Crystal  Symmetry  System  Method  Remark  Result
Al(Me-amd)(C2H5)2 adsorbed on Al/Cu-terminated η2-CuAl(001) (axes b < c < a)  -  Me-amd: N,N'-dimethylacetamidinate  r2SCAN+rVV10//rev-vdW-DF2  the same calculation in rev-vdW-DF2 missed its lab check on binding energies  G_ads (harmonic), 10 Pa, 200 °C -0.21 eV; G_ads (harmonic), 10 Pa, 300 °C 0.16 eV; G_ads (harmonic), 10 Pa, 400 °C 0.52 eV
molybdenum monocarbide  P6̄m2, no. 187  migration of the F interstitial, fluorine substitutes for and ejects a lattice carbon atom during migration, along [001], where diffusion is fastest, exposed to HF and H₂ at 1 bar each, hypothetical dilute solid solution with no compound formed  PBEsol + harmonic transition-state theory on rescaled r2SCAN geometries and vibrations  not checked against measurements  log₁₀ of the permeability Φ (atoms m⁻¹ s⁻¹) at 100 °C -85.7; log₁₀ of the permeability Φ (atoms m⁻¹ s⁻¹) at 400 °C -39.5; log₁₀ of the permeability Φ (atoms m⁻¹ s⁻¹) at 800 °C -18.0